DFT results

Q: What does MACE-MPA-0 (machine-learned potential) give for a (0001)-oriented surface of hexagonal TaGe2 (space group P6222) (6.7 Å thick)?
A: The surface energy per unit area is 1.51 J m-2.

Q: What does PET-OMat-S (machine-learned potential) give for a (001)-oriented surface of monoclinic ordered Rb0.5Li0.5F (space group C2/c) (3.9 Å thick)?
A: The surface energy per unit area is 0.36 J m-2.

Task: estimate the GGA-PBEsol result for a (100)-oriented surface of FeB-type HfSi (13.7 Å thick).
Answer: surface energy per unit area 2.72 J m-2

Q: What does GGA-PBEsol give for a (001)-oriented surface of orthorhombic PtGe2 (space group Pnnm) (5.8 Å thick)?
A: The surface energy per unit area is 1.13 J m-2.